## c-BN, Vac_B–H_i pair, charge +1, spin 3/2, about C3v symmetry, nucleus: B with 4 N at 1.55 to 1.56 Å, 3.12 Å from the atom with the most spin, mean of 3 alike
HSE results
remark: a state with opposed spins is lower; not HSE06's ground state
quadrupole coupling eQVzz/h of ¹¹B: 0.27 MHz
field-gradient asymmetry η: 0.36
net spin on the atom (in its Voronoi cell): 0.000 electrons
net s spin on the atom (in its PAW sphere): -0.001 electrons